ScNi2Al5 in I4/mmm | r2SCAN | reflectivity for light of wavelength 450 nm: 51 % | reflectivity for light of wavelength 550 nm: 50 % | reflectivity for light of wavelength 633 nm: 52 % | reflectivity for light of wavelength 650 nm: 52 %
Fe in Cmcm | r2SCAN | reflectivity for light of wavelength 450 nm: 56 % | reflectivity for light of wavelength 550 nm: 56 % | reflectivity for light of wavelength 633 nm: 54 % | reflectivity for light of wavelength 650 nm: 54 %
F3 Ge3 O4 P1 in P1, No. 1 | r2SCAN | elastic constant C44: 10.9 GPa | elastic constant C55: 12.2 GPa | elastic constant C66: 8.7 GPa | elastic constant C14: 1.7 GPa | elastic constant C15: 1.1 GPa | elastic constant C16: -1.7 GPa
Al1 Ni8 Pt6 in P-1, No. 2 | r2SCAN | EFG tensor eigenvalue Vzz for Al: 1.41 ×10²¹ V/m² | (Vxx − Vyy)/Vzz at the Al site: 0.26 | magnitude of the Al quadrupole coupling constant: 5.01 MHz | Al NQR frequency ν_NQR (highest line): 1.48 MHz
Pd3 Pt4 Ti1 in I4/mmm, No. 139 | r2SCAN | unscreened Drude ħω_p: 4.19 eV | smallest eigenvalue of the unscreened plasma frequency tensor: 2.73 eV | LSPR quality factor −ε′/ε″ (λ = 633 nm): 0.48 | percentage of solar radiation absorbed by an opaque slab: 29 % | luminous transmittance T_lum for a 10 nm thin film: 15 % | width of the hyperbolic region: 0.00 eV
Cs1 O8 Os2 Rb3 in P-3m1, No. 164 | r2SCAN | electron effective mass: 13.00 m0
Y1 Zn11 in I4₁/amd, No. 141 | r2SCAN | bulk modulus K: 97 GPa
CrMoS4 in P-6m2 | r²SCAN+rVV10 | elastic constant C11: 193 GPa | elastic constant C12: 45.2 GPa | elastic constant C13: 14.6 GPa | elastic constant C33: 37.8 GPa | elastic constant C44: 9.0 GPa